DFT results

Calculations on EuTlS₂ [No. 166] with r2SCAN+rVV10 yield a sizes of spin moments (with spin-orbit coupling, Eu) of 6.34 μB.
With r²SCAN, we obtain for Ra2CaPaO6 [C2/m] a sizes of spin moments (with spin-orbit coupling, O) of 0.07 μB and a net spin moment (with spin-orbit coupling) of 0.44 μB per formula unit.